crystal  system  theory  remark  tilt of the tails from the surface normal [degrees]
adsorbate-free Rh(111) surface  ordered monolayer of the carboxylic acid C7H5F9O2 (R-COOH → RCOO* + ½ H2, R = 1H,1H,2H,2H-perfluorohexyl), 2.3 molecules per nm², 1 per cell  rev-vdW-DF2  this kind of calculation missed its lab check; such tilts were far too large  64